DFT results

formula; space group; case; functional; result
vanadium thallium fluoride (VTlF2); R-3m, No. 166; (11-20) surface plane, 9.8 Å film; DFT-HSE06; "DOS near E_F (about ±0.2 eV) 0.122 states/eV per atom; spin polarisation in the vicinity of the Fermi level 16.07 %; maximum atom-resolved spin moment 2.448 Bohr magnetons"
zirconium titanium niobium nitride (ZrTiNb2N4); P3m1, No. 156; (11-20) surface plane, 6.0 Å film; r²SCAN+D3(BJ)-ATM; DOS near E_F (about ±0.2 eV) 0.587 states/eV per atom